Computed values

rSCAN gives B11 TiAg a density of states within about 0.2 eV of the Fermi level of 0.378 states/eV per atom and a mean Fermi velocity of 4.788 10⁵ m/s.
DFT-PBEsol gives rhombohedral NaSn2As2 in R-3m (uniaxial strain ∥ [1-100]: +2.4%, transverse dimensions constant) a density of states within about 0.2 eV of the Fermi level of 0.323 states/eV per atom, an energy relative to the unstrained cell of 3.244 meV/atom and a uniaxial stress, positive in tension of 1.705 GPa.
DFT-PBEsol predicts that orthorhombic FeCoPtNi in Pmm2 (under uniaxial strain of -0.8% in the [010] direction) has a density of states within about 0.2 eV of the Fermi level of 1.024 states/eV per atom, a mean Fermi velocity of 2.780 10⁵ m/s, a spin polarisation near the Fermi level of -59.79 %, a largest spin moment on one atom of 2.746 μB, an energy relative to the unstrained cell of 0.306 meV/atom and a uniaxial stress, positive in tension of -0.903 GPa.
SCAN gives orthorhombic Nb2CSi in Pmmn (at 12 GPa) a density of states within about 0.2 eV of the Fermi level of 0.532 states/eV per atom.
LAK gives orthorhombic Ta2Nb3P5 in Immm a density of states within about 0.2 eV of the Fermi level of 0.610 states/eV per atom.
DFT-PBEsol predicts that β′-NbRu (under uniaxial strain of -0.5% in the [110] direction) has a density of states within about 0.2 eV of the Fermi level of 1.151 states/eV per atom, a mean Fermi velocity of 4.695 10⁵ m/s, an energy relative to the unstrained cell of 0.263 meV/atom and a uniaxial stress, positive in tension of -0.839 GPa.
DFT-r2SCAN gives monoclinic Ge2In2STe4 in Cm (at 4 GPa) a density of states within about 0.2 eV of the Fermi level of 0.261 states/eV per atom.
DFT-PBE gives Sc6MgCdC2 in Fm-3m (+3% biaxial strain in the (001) plane, other dimensions held) a density of states within about 0.2 eV of the Fermi level of 1.226 states/eV per atom, an energy relative to the unstrained cell of 19.48 meV/atom and a mean in-plane stress, positive in tension of 5.225 GPa.
DFT-PBEsol predicts that tetragonal Nb4VN5 in I4/mmm has a density of states within about 0.2 eV of the Fermi level of 0.554 states/eV per atom, a spin polarisation near the Fermi level of 16.16 % and a largest spin moment on one atom of 0.803 μB.
SCAN predicts that hexagonal AgLiO in P63/mmc (in the NaLiO lattice) (remark: doubtful) has a density of states within about 0.2 eV of the Fermi level of 0.084 states/eV per atom.
DFT (LDA) gives NiAg in P-6m2 (remark: doubtful) a density of states within about 0.2 eV of the Fermi level of 1.081 states/eV per atom, a spin polarisation near the Fermi level of -24.92 % and a largest spin moment on one atom of 0.134 μB.
DFT-r2SCAN gives Cd3Zn3P4 in P-42m (remark: doubtful) a density of states within about 0.2 eV of the Fermi level of 0.057 states/eV per atom.
DFT (LDA) predicts that monoclinic AlW2Mo3 in Pm has a density of states within about 0.2 eV of the Fermi level of 0.565 states/eV per atom.
PW91 gives L12 ZrIr3 in Pm-3m a density of states within about 0.2 eV of the Fermi level of 0.709 states/eV per atom and a mean Fermi velocity of 5.019 10⁵ m/s.
rev-vdW-DF2 predicts that orthorhombic NiGe in Pnma (+1% biaxial strain in the (010) plane) has a density of states within about 0.2 eV of the Fermi level of 0.336 states/eV per atom.
PBE+D3 gives delafossite AuAlO2 in R-3m (at 6 GPa) (remark: doubtful) a density of states within about 0.2 eV of the Fermi level of 0.036 states/eV per atom.
DFT-r2SCAN gives Pt6Ge2Si in P-6 a density of states within about 0.2 eV of the Fermi level of 0.187 states/eV per atom.
DFT (LDA) predicts that Y4PSe3 in Pm-3m (remark: doubtful) has a density of states within about 0.2 eV of the Fermi level of 0.454 states/eV per atom.
DFT-PBEsol predicts that tetragonal Sr2MnFeO6 in P4/mmm (biaxially strained by +0.75% in the (001) plane) (remark: doubtful) has a density of states within about 0.2 eV of the Fermi level of 0.257 states/eV per atom and a spin polarisation near the Fermi level of 31.08 %.
DFT (LDA) gives Ni3Te2 in P21/m (+0.5% biaxial strain in the (001) plane) a density of states within about 0.2 eV of the Fermi level of 0.824 states/eV per atom.
DFT-PBEsol predicts that trigonal antimony thiophosphate (SbPS4) in P3m1 has a density of states within about 0.2 eV of the Fermi level of 0.488 states/eV per atom.
SCAN predicts that tetragonal Sr2ZrNbO6 in P4/mmm has a density of states within about 0.2 eV of the Fermi level of 0.221 states/eV per atom.
DFT-PBEsol gives rock-salt titanium monocarbide in Fm-3m (at 2.5 GPa) a density of states within about 0.2 eV of the Fermi level of 0.149 states/eV per atom, a Drude plasma energy (mean over directions) of 3.590 eV and a resistivity times mean free path, ρλ (mean over directions) of 23.79 10⁻¹⁶ Ω m².
revPBE predicts that a sheet of TiVSnS6 has a density of states within about 0.2 eV of the Fermi level of 0.460 states/eV per atom.